{"compound": "triclinic C15H16N2S", "space_group": "P-1", "method": "r2SCAN+rVV10", "ΔE_f [eV/atom]": -0.05}
{"compound": "Li3Pu2HfSe6", "space_group": "C2/m", "method": "r²SCAN", "ΔE_f [eV/atom]": -1.66}
{"compound": "trigonal Ge1 Ni6 Zr2", "space_group": "P-3m1", "method": "r²SCAN", "ΔE_f [eV/atom]": -0.43}
{"compound": "orthorhombic Au2 Hf1 Zn8", "space_group": "Immm", "method": "r²SCAN", "ΔE_f [eV/atom]": -0.14}
{"compound": "tetragonal Co2 Ir2 Ta1 Ti1 Zn2", "space_group": "P-4m2", "method": "r²SCAN", "ΔE_f [eV/atom]": -0.51}
{"compound": "tetragonal ordered SrPt2In0.5Ga1.5", "space_group": "P-4m2", "method": "r²SCAN", "ΔE_f [eV/atom]": -0.90}
{"compound": "monoclinic Ba8 In3 Pd2", "space_group": "C2/m", "method": "r²SCAN", "ΔE_f [eV/atom]": -0.40}
{"compound": "CaW2O6", "space_group": "C2/m", "method": "r2SCAN+U", "ΔE_f [eV/atom]": -2.46}
{"compound": "monoclinic Fe2 H1 K1 O12 Se4", "space_group": "P2", "method": "r2SCAN+U", "ΔE_f [eV/atom]": -1.26}
{"compound": "orthorhombic Fe2 Mg3 Sc2", "space_group": "Cmmm", "method": "r²SCAN", "ΔE_f [eV/atom]": -0.01}
{"compound": "orthorhombic Cs2 Ga1 S4 Ti1", "space_group": "Fddd", "method": "r2SCAN+rVV10", "ΔE_f [eV/atom]": -1.38}
{"compound": "triclinic Cu1 O14 Po2 S2 Yb2", "space_group": "P-1", "method": "r2SCAN+U", "ΔE_f [eV/atom]": -1.94}
{"compound": "K2Pb2Se2S", "space_group": "C2/m", "method": "r2SCAN+rVV10", "ΔE_f [eV/atom]": -0.88}
{"compound": "orthorhombic Mg3 Rh3 Sc1", "space_group": "Cmmm", "method": "r²SCAN", "ΔE_f [eV/atom]": -0.59}
{"compound": "SrAg2RuCl8", "space_group": "P-1", "method": "r2SCAN+rVV10", "ΔE_f [eV/atom]": -1.24}
{"compound": "C3H4KN3OS3", "space_group": "P-1", "method": "r2SCAN+rVV10", "ΔE_f [eV/atom]": -0.40}
{"compound": "rhombohedral Ga4 La1 Rh2 Ru1", "space_group": "R-3m", "method": "r²SCAN", "ΔE_f [eV/atom]": -0.67}
{"compound": "Fe7Al", "space_group": "I4/mmm", "method": "r²SCAN", "ΔE_f [eV/atom]": -0.10}
{"compound": "monoclinic Ge1 K1 Se3 Tl1", "space_group": "C2/m", "method": "r2SCAN+rVV10", "ΔE_f [eV/atom]": -0.72}
{"compound": "triclinic Cu1 F1 O3 Sb1", "space_group": "P-1", "method": "r²SCAN", "ΔE_f [eV/atom]": -1.36}
{"compound": "SrCaNi10", "space_group": "Pmmm", "method": "r²SCAN", "ΔE_f [eV/atom]": -0.03}
{"compound": "KMnPaO5", "space_group": "C2/c", "method": "r2SCAN+U", "ΔE_f [eV/atom]": -2.67}
{"compound": "tetragonal Al5 Ni1 Y1", "space_group": "P4/mmm", "method": "r²SCAN", "ΔE_f [eV/atom]": -0.48}
{"compound": "tetragonal Cu1 Pt9 Ti2", "space_group": "P4/mmm", "method": "r²SCAN", "ΔE_f [eV/atom]": -0.69}